Q: What does PBE0-D3(BJ) give for the gas-phase reaction SeI2 + H2O → SeI(OH) + HI (remark: not checked against measurements; the barrier from the reactants' complex may be much higher)?
A: The apparent enthalpy barrier of the single step at 298 K, relative to infinitely separated reactants is 116.1 kJ/mol and the ΔS_act at 298 K, 1 bar (one step, reactants at infinite separation) is -143 J/(mol K).

Task: estimate the CCSD(T)//PBE0-D3(BJ) result for the gas-phase reaction Al(N(CH3)2)2(acac) → Al(CH3C(O)CHC(CH2)O)(N(CH3)2) + HN(CH3)2 (acac: acetylacetonate) (remark: the same calculation in ωB97M-V missed its lab check on main-group barriers; the saddle lies below the separated products).
Answer: single-step activation enthalpy at 298 K 122.3 kJ/mol